Calculated properties

the strontium iridium iron boride SrIrFeB₂ (No. 119) was studied in r²SCAN, where its net magnetic moment μ equals 0.2 μB/atom.

Within r²SCAN, HfZnGa₂ intermetallic (No. 123) (same cell size and shape as TiZnGa₂) is found to have a room-temperature resistivity of 6 micro-ohm cm.

Within r²SCAN, CaHAs (Pnma) is found to have a lowest optical-branch frequency at the BZ center (negative for an imaginary mode) of 76.05 cm⁻¹.

Within GGA-PBEsol, HfZrMoN3 (P-6m2) (remark: without LO-TO splitting) is found to have a highest-frequency Γ mode without LO–TO splitting of 604 cm⁻¹.

Within PBEsol+DMFT, kotulskite (PdTe) (P63/mmc) (-2.25% uniaxial strain along [0001]) is found to have a highest long-lived on-site d-electron moment in the paramagnetic (PM) phase of 0.023 Bohr magnetons, a max. instantaneous d moment of 0.742 Bohr magnetons and a ratio of the quasiparticle effective mass to the band mass of 1.030.

Within HLE16, In₃Ga₃P₅As (No. 156) is found to have a calculated lowest direct band-gap energy E_dir of 0.743 eV.

Within GGA-PBEsol, ordered Ba₀.₅Sr₀.₅Mg₂Ag₃ (No. 191) is found to have a ΔE_f of -0.2 eV per atom.

rock salt MgTe was studied in DD-PBE0, where its calculated band gap E_g equals 1.0 eV. Experiment gives MgTe (phase not stated) a band gap of 3.5 eV (approximate).

Within GGA-PBEsol, the titanium telluride Ti₃Te (No. 221) is found to have a ΔE_f of -0.4 eV per atom.

Within r²SCAN, GaBAs2 (P3m1) (+2.4% biaxial strain in the (0001) plane) (remark: without LO-TO splitting) is found to have a highest-frequency Γ mode without LO–TO splitting of 630 cm⁻¹.

Within HISS, ZnAl₂SeS₃ (No. 8) is found to have a calculated band gap E_g of 4.0 eV.

Within LDA, Pt₂CuAl intermetallic (No. 225) is found to have a mean atomic volume of 13 Å³/atom.

Within rVV10, Mg6SSe2Te3 (Pm) (-1.2% biaxial strain in the (100) plane) is found to have a calculated lowest direct band-gap energy E_dir of 1.797 eV.

Within r²SCAN+D4+SOC, RbLiZnS2 (C2/c) is found to have a ΔE_f of -1.3 eV per atom.

Within GGA-PBEsol, Bi₂O₂Se (No. 139) (remark: without LO-TO splitting) is found to have a highest-frequency Γ mode without LO–TO splitting of 434 cm⁻¹.

the iron cobalt boride FeCoB₂ (No. 44) was studied in MACE-MPA-0 (machine-learned potential) (remark: without LO-TO splitting), where its highest-frequency Γ mode without LO–TO splitting equals 714 cm⁻¹.

Within LDA, HgSe (Cmc21) is found to have a calculated band gap E_g of 0.0 eV. In experiments on HgSe (F-43m), the band gap is 0.0 eV (zero-gap material).

Within r²SCAN+rVV10, Ti₅Nb intermetallic (No. 189) is found to have a mean atomic volume of 17 Å³/atom.

Within r²SCAN+SOC, YFe2GeSi (I4mm) (+1.5% biaxial strain in the (001) plane, other dimensions held) is found to have an electronic density of states near the Fermi level (within about 0.2 eV) of 0.947 states/eV per atom.

B1 MgSe (uniaxially strained by -2.25% along [111], zero transverse strain) was studied in GGA-PBEsol, where its calculated band gap E_g equals 1.6 eV. As measured, unstrained MgSe (zinc blende, F-43m) has a band gap of 4.05 eV (300 K).

KCdI2Br (P4/mmm) was studied in GGA-PBEsol, where its electronic density of states near the Fermi level (within about 0.2 eV) equals 0.125 states/eV per atom.

Within GW (G0W0@r²SCAN), Rb2ZnO2 (Ibam) is found to have a calculated band gap E_g of 3.9 eV.

ScBiSe (I4/mmm) was studied in HSE, where its calculated band gap E_g equals 0.0 eV.

Pb3SnSeTe3 (P4/mmm) (+2% biaxial strain in the (001) plane) was studied in LDA, where its mean atomic volume equals 32 Å³/atom.